Si_2O≡Si dangling bond near the Si(001)/HfSiO₄ interface (0.7 Å into the Si from interface 1, the upper (001) face of Si against HfSiO4, total charge 0, reaction: Si• + H2 → Si-H + H) was studied in r2SCAN+rVV10 (remark: one path at one site in one model; the released atom ends up bonded, not free; the products have a lower arrangement; the same calculation in HSE06 missed its lab check), where its activation energy for the reverse reaction, Ea,r equals 0.73 eV and its total-energy change from initial to final state equals -0.09 eV.

The etch step (*N)2(*NH)SiCl + H2O(g) → (*N)2SiCl(OH)···*NH2 (H2O adding across the Si-N back bond (to *NH)) on β-Si₃N₄(0001) with 6.0 × 10¹⁴ NH₂/cm² and 6.0 × 10¹⁴ NH/cm² (computational cell spanning 1.50 nm² in the surface plane) was studied in RPBE//r2SCAN+rVV10 (remark: r2SCAN+rVV10 missed its lab check on barriers; other bonds change too; the product isn't quite the equation's), where its ΔE‡_rev equals 2.57 eV.

The etch step (*O)SiF3 + HF(g) + NH3(g) → *OH + NH3(g) + SiF4(g) (HF breaking the last Si-O back bond, with NH3 as the proton's relay; once the site has reacted with 1 HF) on a-SiO₂ with 4.1 F atoms/nm² (at the silicon atom originally bound to fluorine at 1.56, 1.57 and 1.57 Å and to oxygen at 1.61 Å, with the 1.61 Å bond being cleaved, 1.45 nm² slab model) was studied in HSE06-D3(BJ)//r2SCAN+rVV10 (remark: r2SCAN+rVV10 missed its lab check on barriers; a barrierless path may exist; a higher saddle may lie on the way; one patch of a glass that a learned potential made; one site of one small amorphous model; the saddle covers only a later part of the step; the saddle covers only part of the step; the surface is metastable, as it has a lower form), where its backward barrier from the surface-bound products equals 0.18 eV.

The etch step (*Si)GeCl3 → *SiCl + GeCl2(g) (GeCl2 leaving; once the site has reacted with 2 HCl) on Cl-terminated Si₀.₅Ge₀.₅(100)-(2×1) with one Cl per dimer atom (Ge site with initial bond lengths Ge–Cl 2.15, 2.16, 2.16 Å and Ge–Si 2.45 Å, 2.16 and 2.45 Å bonds cleaved, 1.22 nm² cell) was studied in HSE06-D3(BJ)//r2SCAN+rVV10 (remark: r2SCAN+rVV10 missed its lab check on barriers; includes the strain of a crowded layer; may include the relief of strain in an etched pit; one random arrangement of the alloy), where its backward barrier from the surface-bound products equals 1.08 eV.

an O vacancy near the interface of amorphous Al2O3 on amorphous InGaZn4O7 (1.4 Å into the amorphous InGaZn4O7 from interface 2, total charge 0, reaction: the O vacancy + H2 → 2 H on its cations) was studied in RPBE (remark: one path at one site in one model; not checked against measurements), where its activation energy for the reverse reaction, Ea,r equals 1.15 eV.

Within rev-vdW-DF2//r2SCAN+rVV10, the etch step (*Si)CF3 + HF(g) → *SiF + CHF3(g) (HF breaking the last C-Si back bond; once the site has reacted with 2 F2; C in place of the reacting Si atom) on Si(100)-(2×1):F with one F per dimer atom (computational cell spanning 1.18 nm² in the surface plane) (remark: r2SCAN+rVV10 missed its lab check on barriers; may include the relief of strain in an etched pit) is found to have a backward barrier from the surface-bound products of 3.11 eV.

an O vacancy near the interface of amorphous SiO2 on amorphous InGaZnO4 (model 2) (0.5 Å into the amorphous SiO2 from interface 2, total charge +1, reaction: H in the O vacancy → the vacancy + H on a nearby anion) was studied in DFT-r2SCAN (remark: one path at one site in one model; the products have a lower arrangement; the end differs between HSE06 and r2SCAN; not checked against measurements), where its activation energy for the reverse reaction, Ea,r equals 0.64 eV and its total-energy change from initial to final state equals 2.07 eV.

a C DB with three Si nearest neighbours near the interface of SiO₂/4H-SiC, polar faces (0.8 Å into the 4H-SiC from interface 2, the C face, (000-1), of 4H-SiC against SiO2, total charge +1, reaction: C-H → bare C + H in a nearby bond) was studied in DFT-r2SCAN (remark: one path at one site in one model; the same calculation in HSE06 missed its lab check), where its activation energy for the reverse reaction, Ea,r equals 0.77 eV.

The ligand transfer F* + AlCl(CH3)2 → Cl* + AlF(CH3)2, which hands Cl to a top Ga atom (originally bonded to 3 F and 2 O; already with 1 Cl in place of as many F) on fluorinated beta-Ga₂O₃(010), 11.6 F/nm² (simulation cell with a 1.37 nm² cross-section parallel to the surface) was studied in rev-vdW-DF2//r2SCAN+rVV10 (remark: r2SCAN+rVV10 missed its lab check on barriers; a higher saddle may lie on the way; other bonds change too; the surface is metastable, as it has a lower form), where its backward barrier from the adsorbed product state equals 0.37 eV.

Within DFT-HSE06, a Si dangling bond (backed by two Si and one O) near the interface of SiO2 on Si(001) (1.2 Å into the Si from interface 1, total charge 0, reaction: Si• + H2S → Si-SH + H) (remark: one path at one site in one model; the bonds that change differ from those named; the released atom ends up bonded, not free; not checked against measurements) is found to have an activation energy for the reverse reaction, Ea,r of 1.01 eV.

Within DFT-HSE06, regular O atom near the a-HfO₂/a-In₃GaZn₂O₈ interface (4.0 Å into the amorphous In3GaZn2O8 from interface 1, total charge +1, reaction: O-H → H on another O, sought towards the channel's middle) (remark: one path at one site in one model; the products have a lower arrangement; not checked against measurements) is found to have an activation energy for the reverse reaction, Ea,r of 0.47 eV and a total-energy change from initial to final state of -0.26 eV.

a regular Hf-O bond near the interface of HfO2 on Si(001) (1.7 Å into the amorphous HfO2 from interface 1, the upper (001) face of Si against HfO2, total charge 0, reaction: among the atoms of Hf-O + H2, a step that breaks Si-O and H-H and forms Si-H, O-Hf and O-H) was studied in DFT-HSE06 (remark: one path at one site in one model; a more direct path may be much lower; an end point may not be fully relaxed; more than one step, with one saddle converged; not checked against measurements), where its activation energy for the reverse reaction, Ea,r equals 1.03 eV.

Within DFT-r2SCAN, a threefold-coordinated Ge atom with one dangling bond and three Ge neighbours, near the interface between GeO₂ and Ge(001) (0.9 Å into the Ge from interface 1, total charge 0, reaction: Ge• + H2 → Ge-H + H) (remark: one path at one site in one model; the end is hardly a minimum; not checked against measurements) is found to have an activation energy for the reverse reaction, Ea,r of 0.01 eV and a total-energy change from initial to final state of 1.47 eV.

Within RPBE, near-interface oxygen vacancy in a-HfO₂/a-In₂O₃ (2.6 Å into the amorphous In2O3 from interface 2, total charge 0, reaction: the O vacancy + H2 → 2 H on its cations) (remark: one path at one site in one model; may include a change elsewhere in the stack; not checked against measurements) is found to have an activation energy for the reverse reaction, Ea,r of 0.89 eV.

Within HISS, oxygen vacancy near the Al₂O₃/GaN(0001) interface (1.1 Å into the amorphous Al2O3 from interface 2, the N face, (000-1), of GaN against Al2O3, total charge 0, reaction: among the atoms of the O vacancy + H2, a step that breaks O-Al, Al-O, Al-Al, Al-H and O-H and forms Al-O, Al-H, Al-H, Al-O, Al-H, Al-O and Al-H) (remark: one path at one site in one model; a more direct path may be much lower; not checked against measurements) is found to have an activation energy for the reverse reaction, Ea,r of 2.54 eV.

The etch step *Ta + *OH + HF(g) → *Ta-F + H2O(g) (HF turning OH into H2O) on a-Ta₂O₅ surface with OH coverage of 4.7 nm⁻² (at a site with one Ta that starts bonded to O at 1.88, O at 1.93, O at 1.98, O at 2.01, O at 2.02 and O at 2.14 Å, 1.27 nm² cell) was studied in r2SCAN+rVV10 (remark: not checked against measurements; a higher saddle may lie on the way; one patch of a glass that a learned potential made; the saddle covers only a later part of the step; the saddle covers only part of the step; the surface is metastable, as it has a lower form), where its backward barrier from the surface-bound products equals 0.35 eV.

a Ga dangling bond (backed by two As and one O) near the interface of Al2O3 on Ga-terminated GaAs(001) (0.8 Å into the GaAs from interface 1, the upper cation-terminated (001) face of GaAs against Al2O3, total charge 0, reaction: Ga• + H2O → Ga-OH + H) was studied in r2SCAN+rVV10 (remark: one path at one site in one model; the released atom ends up bonded, not free; an end point may not be fully relaxed; the products have a lower arrangement; not checked against measurements), where its activation energy for the reverse reaction, Ea,r equals 0.34 eV.

Within rev-vdW-DF2//r2SCAN+rVV10, the reaction InCH3(g) + H* → InH(CH3)* (insertion in a surface bond) at a surface Ga atom on H-covered GaN(0001) (H on three top atoms in four, 1.05 nm² cell) (remark: not checked against measurements; other bonds change too) is found to have a backward reaction barrier of 1.38 eV.

The reaction SiH4(g) → SiH3* + H* (dissociative adsorption; SiH3 goes to the P atom and H to the Ge atom) at the two atoms of one dimer (bare Ge and bare P) on clean Ge(001)-2×1 (2.56 nm² cell) was studied in HSE06-D3(BJ)//r2SCAN+rVV10 (remark: r2SCAN+rVV10 missed its lab check on barriers), where its backward reaction barrier equals 1.48 eV.

near-interfacial oxygen vacancy in the Si₄O₅N₂/Si(001) system (0.3 Å into the amorphous Si4O5N2 from interface 1, total charge 0, reaction: Si-Si + NH3 → Si-NH2 + H-Si) was studied in DFT-HSE06 (remark: one path at one site in one model; an end point may not be fully relaxed; more than one step, with one saddle converged; not checked against measurements), where its activation energy for the reverse reaction, Ea,r equals 2.81 eV.

Within RPBE//r2SCAN+rVV10, the reaction WCl4* → WCl3* + Cl* (further dissociation; following WCl5 → WCl4* + Cl*; the grafted W is bonded to four W of the surface) on bare W(110) (1.13 nm² cell) (remark: not checked against measurements; other bonds change too) is found to have a backward reaction barrier of 1.58 eV.

a germanium dangling bond with two Si back-bonds and one Ge back-bond near the SiO₂/Si₀.₅Ge₀.₅(001) interface, Si₀.₅Ge₀.₅ relaxed (0.9 Å into the Si0.5Ge0.5 from interface 1, total charge 0, reaction: Ge• + H2O → Ge-OH + H) was studied in RPBE (remark: one path at one site in one model; the released atom ends up bonded, not free; the products have a lower arrangement; not checked against measurements), where its activation energy for the reverse reaction, Ea,r equals 0.36 eV and its total-energy change from initial to final state equals 0.51 eV.

Within HSE06-D3(BJ)//r2SCAN+rVV10, the etch step *AlCl + *O + HF(g) + HF(g) → *AlCl-F + *O-H + HF(g) (HF splitting its H-F bond over AlCl and O, with a second HF as the proton's relay) on surface-chlorinated α-Al₂O₃(0001) with terminal Cl and bridging OH coverages of 5.1 and 5.1 nm⁻², respectively (computational cell spanning 1.37 nm² in the surface plane) (remark: not checked against measurements; a higher saddle may lie on the way; the saddle covers only a later part of the step; the saddle covers only part of the step) is found to have a backward barrier from the surface-bound products of 0.38 eV.

Within HISS, a dangling bond of N3≡Ga• type near the Si₃N₄ interface with both polar faces of Al₀.₂₅Ga₀.₇₅N (0.6 Å into the Al0.25Ga0.75N from interface 1, the metal face, (0001), of Al0.25Ga0.75N against Si3N4, total charge 0, reaction: Ga-H + HF → Ga-F + H2) (remark: one path at one site in one model; the bonds that change differ from those named; a doubtful saddle; no saddle lies above both ends; not checked against measurements) is found to have an activation energy for the reverse reaction, Ea,r of 2.51 eV.

Si• with Ge, O and Si back bonds near the interface of HfO₂/SiO₂ on Si₀.₇₅Ge₀.₂₅(001) coherently strained to Si (0.6 Å into the Si0.75Ge0.25 from interface 1, the upper (001) face of Si0.75Ge0.25 against SiO2, total charge +1, reaction: Si-H + H on an anion → bare Si + H2) was studied in DFT-HSE06 (remark: one path at one site in one model; this method missed its lab check), where its activation energy for the reverse reaction, Ea,r equals 0.25 eV.

an O dangling bond (backed by one Si) near the interface of SiO2 on Si0.75Ge0.25(001) strained to Si (5.3 Å into the amorphous SiO2 from interface 1, total charge 0, reaction: O-H + H′2 → O-H′ + HH′) was studied in DFT-HSE06 (remark: one path at one site in one model; the products have a lower arrangement; this method missed its lab check), where its activation energy for the reverse reaction, Ea,r equals 2.89 eV.

an N dangling bond bonded to three Ga, close to the interface of Si₃N₄ on polar GaN faces (0.8 Å into the GaN from interface 2, the N face, (000-1), of GaN against Si3N4, total charge 0, reaction: N-H + H′2 → N-H′ + HH′) was studied in DFT-HSE06 (remark: one path at one site in one model; an end point may not be fully relaxed; more than one step, with one saddle converged; not checked against measurements), where its activation energy for the reverse reaction, Ea,r equals 0.86 eV.

a C3≡Si• dangling bond near the Al₂O₃/4H-SiC(0001) interface (0.9 Å into the 4H-SiC from interface 1, the Si face, (0001), of 4H-SiC against Al2O3, total charge 0, reaction: Si• + H2 → Si-H + H) was studied in DFT-HSE06 (remark: one path at one site in one model; the end was held apart, and is no minimum; a doubtful saddle; no saddle lies above both ends; this method missed its lab check), where its activation energy for the reverse reaction, Ea,r equals 0.00 eV.

Within r2SCAN+rVV10, the ligand transfer F* + Si(CH3)4 → CH3* + SiF(CH3)3, which hands CH3 to a top La atom (originally bonded to 9 F) on LaF3(0001) (1.33 nm² cell) (remark: this method missed its lab check on barriers; other bonds change too) is found to have a backward barrier from the adsorbed product state of 0.27 eV.

a regular As-As bond near the interface of Al2O3 on As-terminated In0.5Ga0.5As(001) (1.2 Å into the In0.5Ga0.5As from interface 2, the lower As-terminated (001) face of In0.5Ga0.5As against Al2O3, total charge 0, reaction: As-As + H2O → As-OH + H-As) was studied in r2SCAN+rVV10 (remark: one path at one site in one model; an end point may not be fully relaxed; a doubtful saddle; no saddle lies above both ends; more than one step, with one saddle converged; not checked against measurements), where its activation energy for the reverse reaction, Ea,r equals 0.00 eV.

The etch step *In + *OH + HCl(g) → *In-Cl + H2O(g) (HCl turning OH into H2O, with its Cl going to In; once the site has reacted with 1 HCl) on bare a-InGaZnO₄ (simulation cell with a 1.16 nm² cross-section parallel to the surface) was studied in ωB97M-V//r2SCAN+rVV10 (remark: not checked against measurements; one patch of a glass that a learned potential made; other bonds change too; the reference surface relaxed to a lower form), where its backward barrier from the adsorbed product state equals 1.44 eV and its Ea,overall (largest rise from any state to a later one, incl. desorption) equals 1.33 eV.